Simulation summary

BaPt$_5$Ga$_3$ (Cmcm, #63)
functional: r2SCAN meta-GGA
interband ε2 (3 eV): 11
interband ε2 (5 eV): 5.3

MgCu2In2 (Pmmn)
functional: r2SCAN meta-GGA
interband ε2 (0.5 eV): 28
interband ε2 (0.75 eV): 26
interband ε2 (1 eV): 22
interband ε2 (1.25 eV): 20
interband ε2 (1.5 eV): 18
interband ε2 (2 eV): 20

Ba$_5$Sn$_3$ (I4/mcm, #140)
functional: r2SCAN meta-GGA
interband ε2 (3 eV): 9.0
interband ε2 (5 eV): 4.7

LaPd$_2$Au$_2$Zn (Cmmm, #65)
functional: r2SCAN meta-GGA
interband ε2 (0.5 eV): 72
interband ε2 (0.75 eV): 42
interband ε2 (1 eV): 23
interband ε2 (1.25 eV): 18
interband ε2 (1.5 eV): 18
interband ε2 (2 eV): 14

GdPd$_2$Ge$_2$ (I4/mmm, #139)
functional: r2SCAN meta-GGA
interband ε2 (0.5 eV): 44
interband ε2 (0.75 eV): 38
interband ε2 (1 eV): 24
interband ε2 (1.25 eV): 17
interband ε2 (1.5 eV): 15
interband ε2 (2 eV): 8.9

CePuAs$_2$ (P4/mmm, #123)
functional: r²SCAN+rVV10
interband ε2 (3 eV): 8.2
interband ε2 (5 eV): 8.6

ZrNbFe2 (Fm-3m)
functional: r2SCAN meta-GGA
interband ε2 (3 eV): 19
interband ε2 (5 eV): 14

BaCa2YPd (P4/mmm)
functional: r2SCAN meta-GGA
interband ε2 (3 eV): 3.9
interband ε2 (5 eV): 3.2

Sn6P2Se3S (C2/m)
functional: r²SCAN+rVV10
interband ε2 (0.5 eV): 44
interband ε2 (0.75 eV): 10
interband ε2 (1 eV): 5.9
interband ε2 (1.25 eV): 8.1
interband ε2 (1.5 eV): 17
interband ε2 (2 eV): 43

Sc$_6$IrPd$_5$ (Cmmm, #65)
functional: r2SCAN meta-GGA
interband ε2 (3 eV): 4.9
interband ε2 (5 eV): 14

Ba$_4$CaCu$_3$O$_9$ (Pm$\bar{3}$n, #223)
functional: r2SCAN meta-GGA
interband ε2 (3 eV): 1.7
interband ε2 (5 eV): 2.1

CeS2 (Pnma)
functional: r2SCAN meta-GGA
interband ε2 (3 eV): 4.5
interband ε2 (5 eV): 8.5

Sr2LaRh9 (R-3m)
functional: r2SCAN meta-GGA
interband ε2 (3 eV): 12
interband ε2 (5 eV): 7.3

Y5NbRu6 (Immm)
functional: r2SCAN meta-GGA
interband ε2 (3 eV): 16
interband ε2 (5 eV): 10

RaSrAs6 (Cm)
functional: r²SCAN+rVV10
interband ε2 (0.5 eV): 1.7
interband ε2 (0.75 eV): 2.2
interband ε2 (1 eV): 4.2
interband ε2 (1.25 eV): 4.9
interband ε2 (1.5 eV): 4.6
interband ε2 (2 eV): 6.1

Nb$_8$In (I4/mmm, #139)
functional: r2SCAN meta-GGA
interband ε2 (0.5 eV): 109
interband ε2 (0.75 eV): 73
interband ε2 (1 eV): 59
interband ε2 (1.25 eV): 46
interband ε2 (1.5 eV): 38
interband ε2 (2 eV): 25

SrGa$_3$ (P6$_3$/mmc, #194)
functional: r2SCAN meta-GGA
interband ε2 (0.5 eV): 83
interband ε2 (0.75 eV): 40
interband ε2 (1 eV): 32
interband ε2 (1.25 eV): 21
interband ε2 (1.5 eV): 21
interband ε2 (2 eV): 16

Ni$_4$In$_3$Ga$_2$ (C2/m, #12)
functional: r2SCAN meta-GGA
interband ε2 (3 eV): 14
interband ε2 (5 eV): 9.2

La$_2$Pt$_3$InGa$_4$ (P$\bar{4}$m2, #115)
functional: r2SCAN meta-GGA
interband ε2 (3 eV): 9.4
interband ε2 (5 eV): 8.2

La$_6$CoRhPt$_2$ (R3, #146)
functional: r2SCAN meta-GGA
interband ε2 (0.5 eV): 58
interband ε2 (0.75 eV): 47
interband ε2 (1 eV): 37
interband ε2 (1.25 eV): 29
interband ε2 (1.5 eV): 25
interband ε2 (2 eV): 16

In5Bi (R32)
functional: r2SCAN meta-GGA
interband ε2 (0.5 eV): 136
interband ε2 (0.75 eV): 97
interband ε2 (1 eV): 92
interband ε2 (1.25 eV): 72
interband ε2 (1.5 eV): 48
interband ε2 (2 eV): 21

ScMg$_5$Au$_6$ (Immm, #71)
functional: r2SCAN meta-GGA
interband ε2 (0.5 eV): 125
interband ε2 (0.75 eV): 78
interband ε2 (1 eV): 44
interband ε2 (1.25 eV): 31
interband ε2 (1.5 eV): 20
interband ε2 (2 eV): 13

Zr6Pt7Ga16 (Fm-3m)
functional: r2SCAN meta-GGA
interband ε2 (0.5 eV): 34
interband ε2 (0.75 eV): 33
interband ε2 (1 eV): 37
interband ε2 (1.25 eV): 26
interband ε2 (1.5 eV): 22
interband ε2 (2 eV): 24

Mg$_3$CuGa$_2$ (Ibam, #72)
functional: r2SCAN meta-GGA
interband ε2 (3 eV): 11
interband ε2 (5 eV): 3.1